DFT results

* tetragonal ordered SrZr0.5Ti0.5O3 (space group No. 123): DFT (LDA) atomic volume 12.7 Å³/atom
* CaMgOS (space group R3m): DFT-PBE atomic volume 16.2 Å³/atom
* Ba2PbTiO6 (space group Fm-3m): DFT-r2SCAN atomic volume 14.2 Å³/atom
* trigonal PtHfCl6 (space group No. 149), at 3 GPa: PBE+D3(BJ) atomic volume 21.1 Å³/atom